Simulation summary

According to r²SCAN, the MoNiSi(001) surface (space group Pnma) (film 10.4 angstroms in thickness) has a calculated bandgap energy of 0.00 eV.
According to r²SCAN, the HfNbTi2O8(010) surface (space group Cmmm) (film 10.0 angstroms in thickness) has an average nearest-neighbour interatomic distance of 1.931 Å, a vertical distance between the film's topmost and bottommost nuclei of 9.218 Å and a min. internuclear distance of 1.826 Å.
At the HSE level, the (11-20) surface of Pd2AuSi4 (space group R-3m) (9.7 Å film) (remark: doubtful: it includes the strain energy of another functional's geometry) shows a surface energy σ of 0.83 J m⁻².
At the HSE level, the Pt8Ni(100) surface (space group I4/mmm) (film 16.5 angstroms in thickness) shows an electronic density of states near the Fermi level (within about 0.2 eV) of 0.635 states/eV per atom, a spin polarisation in the vicinity of the Fermi level of -9.19 % and a maximum atom-resolved spin moment of 1.523 μB.
According to r2SCAN+D3(BJ)-ATM, Mg2RhSi (space group P63/mmc) (remark: doubtful) has an electronic density of states near the Fermi level (within about 0.4 eV) of 0.203 states/eV per atom.
According to WC, the V2MoO6(100) surface (space group P42/mnm) (film 9.3 angstroms in thickness) has a calculated bandgap energy of 0.00 eV.
At the HSE level, the Tl2CrF6(11-20) surface (space group P-3m1) (film 8.7 angstroms in thickness) shows a maximum atom-resolved spin moment of 1.756 μB.
According to LDA, Ti_Mo in MoAl5 (space group P6322) (1-in-6 replacement) has an electronic density of states near the Fermi level (within about 0.4 eV) of 0.280 states/eV per atom.
According to HSE, Ge_C (next to 3 Ta and 3 V) in Ta3V2C5 (space group C2/m) (1-in-15 replacement) has a ΔE_sub of 2.79 eV.
At the r²SCAN level, the (100) surface of EuNiGe3 (space group I4mm) (8.6 Å film) shows a work function φ of 4.05 eV.
According to HSE, the KPdH(100) surface (space group Cmcm) (film 10.9 angstroms in thickness) has a surface energy σ of 0.30 J m⁻².
At the r²SCAN level, LaRhNiP2 (space group Cmme) shows a cell parameter a of 5.818 Å, a unit-cell parameter b of 5.820 Å and a c of 9.473 Å.